Crystal, Space group, System, Functional, Remark, Result
(1 0 3) Sc3SiSe2 surface, Immm, -, DFT-r2SCAN, "on (103), next to Sc and Si", "r²SCAN barrier height Eb for dissociative chemisorption of gaseous H2 0.351 eV; Ea(H2* dissociation, r2SCAN) 0.59 eV; transition-state (TS) energy for H2 splitting at the r2SCAN level 0.35 eV; adsorption energy ΔE_ads of H2 dissociated into neighboring fragments, calculated with r2SCAN 0.35 eV"
HgCd3S4, P-43m, (100) surface, DFT-r2SCAN, "on (100), next to Cd and S", "r²SCAN barrier height Eb for dissociative chemisorption of gaseous H2 0.888 eV; adsorption energy ΔE_ads of H2 dissociated into neighboring fragments, calculated with r2SCAN 0.37 eV; transition-state (TS) energy for H2 splitting at the r2SCAN level 0.89 eV"
(01-18) Er4Sb3Se surface, R-3m, -, DFT-r2SCAN, "on (01−18), next to Er", "r²SCAN barrier height Eb for dissociative chemisorption of gaseous H2 0.902 eV; Ea(H2* dissociation, r2SCAN) 1.13 eV; transition-state (TS) energy for H2 splitting at the r2SCAN level 0.90 eV; adsorption energy ΔE_ads of H2 dissociated into neighboring fragments, calculated with r2SCAN 0.20 eV"
InAs (indium arsenide), -, (1 1 0) face, DFT-r2SCAN, "on (110), next to As and In", "r²SCAN barrier height Eb for dissociative chemisorption of gaseous H2 1.048 eV; adsorption energy ΔE_ads of H2 dissociated into neighboring fragments, calculated with r2SCAN 0.15 eV; transition-state (TS) energy for H2 splitting at the r2SCAN level 1.05 eV"
(1 0 0) Mn11Ge8 surface, Pnma, -, DFT-r2SCAN, "on (100), next to Mn", "r²SCAN barrier height Eb for dissociative chemisorption of gaseous H2 0.246 eV; adsorption energy ΔE_ads of H2 dissociated into neighboring fragments, calculated with r2SCAN -0.47 eV; transition-state (TS) energy for H2 splitting at the r2SCAN level 0.25 eV"
(11-20) Hg5Te4S surface, R3m, -, DFT-r2SCAN, "on (11−20), next to Hg and S", "r²SCAN barrier height Eb for dissociative chemisorption of gaseous H2 0.842 eV; adsorption energy ΔE_ads of H2 dissociated into neighboring fragments, calculated with r2SCAN 0.19 eV; transition-state (TS) energy for H2 splitting at the r2SCAN level 0.84 eV"
TlLa4Te3, I4/mmm, (100) surface, DFT-r2SCAN, "on (100), next to La and Tl", "r²SCAN barrier height Eb for dissociative chemisorption of gaseous H2 0.585 eV; Ea(H2* dissociation, r2SCAN) 0.76 eV; transition-state (TS) energy for H2 splitting at the r2SCAN level 0.58 eV; adsorption energy ΔE_ads of H2 dissociated into neighboring fragments, calculated with r2SCAN 0.25 eV"
Cu2MgSnS4 (copper magnesium tin sulfide), I-42m, (1 0 2) face, DFT-r2SCAN, "on (102), next to S and Sn", "r²SCAN barrier height Eb for dissociative chemisorption of gaseous H2 0.52 eV; Ea(H2* dissociation, r2SCAN) 0.66 eV; transition-state (TS) energy for H2 splitting at the r2SCAN level 0.52 eV; adsorption energy ΔE_ads of H2 dissociated into neighboring fragments, calculated with r2SCAN -0.27 eV"
(1 0 2) ZnIn2SnSb4 surface, I-42m, -, DFT-r2SCAN, "on (102), next to Sb and Sn", "r²SCAN barrier height Eb for dissociative chemisorption of gaseous H2 0.814 eV; adsorption energy ΔE_ads of H2 dissociated into neighboring fragments, calculated with r2SCAN -0.22 eV; transition-state (TS) energy for H2 splitting at the r2SCAN level 0.81 eV"
Bi2S3, R-3m, (0001) surface, DFT-r2SCAN, "on (0001), next to Bi and S", "r²SCAN barrier height Eb for dissociative chemisorption of gaseous H2 1.674 eV; adsorption energy ΔE_ads of H2 dissociated into neighboring fragments, calculated with r2SCAN 1.22 eV; transition-state (TS) energy for H2 splitting at the r2SCAN level 1.67 eV"
(1 1 -1) wolframite-type scandium tantalate surface, -, -, DFT-r2SCAN, "on (11−1), next to O and Ta", "r²SCAN barrier height Eb for dissociative chemisorption of gaseous H2 0.488 eV; Ea(H2* dissociation, r2SCAN) 0.67 eV; transition-state (TS) energy for H2 splitting at the r2SCAN level 0.49 eV"
(1 2 1) YMn2B6 surface, Immm, -, DFT-r2SCAN, "on (121), with the saddle 0.12 eV below the gas", r²SCAN barrier height Eb for dissociative chemisorption of gaseous H2 0 eV
(01-12) Ti8C3N2 surface, R-3m, -, "the study of a molecule's splitting in DFT (r2SCAN, on a path from the gas that only a learned potential relaxed)", on the Ti2C side of (01−12), r²SCAN barrier height Eb for dissociative chemisorption of gaseous H2 0 eV
(0 1 0) Tb2MgNi2Cd2 surface, Cmmm, -, DFT-r2SCAN, "on the Cd side of (010), nearest to Cd", r²SCAN barrier height Eb for dissociative chemisorption of gaseous H2 0.433 eV
(10-17) Cu6Au surface, R-3m, -, DFT-r2SCAN, "on (10−17), next to Cu", r²SCAN barrier height Eb for dissociative chemisorption of gaseous H2 0.302 eV; transition-state (TS) energy for H2 splitting at the r2SCAN level 0.30 eV
(10-10) Zr5Sn3C surface, P6_3/mcm, -, "the study of a molecule's splitting in DFT (r2SCAN, on a path from the gas that only a learned potential relaxed)", on (10−10), r²SCAN barrier height Eb for dissociative chemisorption of gaseous H2 0 eV
(0 0 1) stannite Cu2ZnSiTe4 surface, I-42m, -, DFT-r2SCAN, "on (001), next to Cu and Te", "r²SCAN barrier height Eb for dissociative chemisorption of gaseous H2 1.757 eV; adsorption energy ΔE_ads of H2 dissociated into neighboring fragments, calculated with r2SCAN 1.67 eV; transition-state (TS) energy for H2 splitting at the r2SCAN level 1.76 eV"
Sr3Zn2Bi4, C2/m, (001) surface, DFT-r2SCAN, "on (001), next to Bi and Sr", "r²SCAN barrier height Eb for dissociative chemisorption of gaseous H2 0.675 eV; Ea(H2* dissociation, r2SCAN) 0.76 eV; transition-state (TS) energy for H2 splitting at the r2SCAN level 0.67 eV; adsorption energy ΔE_ads of H2 dissociated into neighboring fragments, calculated with r2SCAN 0.48 eV"
(1 0 0) Ag2HgGeTe2S2 surface, C2, -, DFT-r2SCAN, "on (100), next to Ag and S", "r²SCAN barrier height Eb for dissociative chemisorption of gaseous H2 1.385 eV; adsorption energy ΔE_ads of H2 dissociated into neighboring fragments, calculated with r2SCAN 1.23 eV; transition-state (TS) energy for H2 splitting at the r2SCAN level 1.39 eV"
(0 1 0) eta2-CuAl surface, -, -, DFT-r2SCAN, "on (010), nearest to Al and Cu", r²SCAN barrier height Eb for dissociative chemisorption of gaseous H2 0.7 eV; transition-state (TS) energy for H2 splitting at the r2SCAN level 0.70 eV
Hf6In2N, P-3m1, (10-10) surface, DFT-r2SCAN, "on (10−10), with the saddle 0.17 eV below the gas", r²SCAN barrier height Eb for dissociative chemisorption of gaseous H2 0 eV
(1 0 -1) K2Hf3Se6 surface, C2/m, -, DFT-r2SCAN, "on (10−1), next to Hf", "r²SCAN barrier height Eb for dissociative chemisorption of gaseous H2 0.98 eV; Ea(H2* dissociation, r2SCAN) 1.07 eV; transition-state (TS) energy for H2 splitting at the r2SCAN level 0.98 eV; adsorption energy ΔE_ads of H2 dissociated into neighboring fragments, calculated with r2SCAN 0.37 eV"
(0 1 4) Y3Pt4Ge6 surface, P2_1/m, -, DFT-r2SCAN, "on (014), with the saddle 0.13 eV below the gas", r²SCAN barrier height Eb for dissociative chemisorption of gaseous H2 0 eV
(0 1 0) ZnBeGe2N4 surface, Pc, -, DFT-r2SCAN, "on (010), nearest to Ge and N", "r²SCAN barrier height Eb for dissociative chemisorption of gaseous H2 0.068 eV; Ea(H2* dissociation, r2SCAN) 0.15 eV; transition-state (TS) energy for H2 splitting at the r2SCAN level 0.07 eV"
(1 1 1) YRh3C surface, Pm-3m, -, DFT-r2SCAN, "on (111), nearest to Rh", r²SCAN barrier height Eb for dissociative chemisorption of gaseous H2 0.02 eV
Ti3Al (trititanium aluminide), P6_3/mmc, (0001) face, DFT-r2SCAN, "on (0001), nearest to Ti", r²SCAN barrier height Eb for dissociative chemisorption of gaseous H2 0.02 eV; transition-state (TS) energy for H2 splitting at the r2SCAN level 0.02 eV
Zr4Al2S, R-3m, (0001) surface, DFT-r2SCAN, on (0001), r²SCAN barrier height Eb for dissociative chemisorption of gaseous H2 0 eV
GdSi2 (gadolinium disilicide), P6/mmm, (11-20) face, DFT-r2SCAN, "on (11−20), next to Gd and Si", "r²SCAN barrier height Eb for dissociative chemisorption of gaseous H2 0.731 eV; Ea(H2* dissociation, r2SCAN) 0.90 eV; transition-state (TS) energy for H2 splitting at the r2SCAN level 0.73 eV; adsorption energy ΔE_ads of H2 dissociated into neighboring fragments, calculated with r2SCAN 0.42 eV"
(1 0 -1) Nb11Al4 surface, P2/m, -, DFT-r2SCAN, "on the Nb3Al side of (10−1), with the saddle 0.45 eV below the gas", r²SCAN barrier height Eb for dissociative chemisorption of gaseous H2 0 eV
(1 0 -1) Ta11Ga4 surface, P2/m, -, "the study of a molecule's splitting in DFT (r2SCAN, on a path from the gas that only a learned potential relaxed)", on the Ta3Ga side of (10−1), r²SCAN barrier height Eb for dissociative chemisorption of gaseous H2 0 eV
(1 1 0) MgSb2O4 surface, P4_2/mbc, -, DFT-r2SCAN, "on (110), next to O and Sb", r²SCAN barrier height Eb for dissociative chemisorption of gaseous H2 1.589 eV; transition-state (TS) energy for H2 splitting at the r2SCAN level 1.59 eV
(0 0 1) TaSiAs surface, P4/nmm, -, DFT-r2SCAN, "on (001), next to As and Ta", "r²SCAN barrier height Eb for dissociative chemisorption of gaseous H2 1.016 eV; adsorption energy ΔE_ads of H2 dissociated into neighboring fragments, calculated with r2SCAN 0.30 eV; transition-state (TS) energy for H2 splitting at the r2SCAN level 1.02 eV"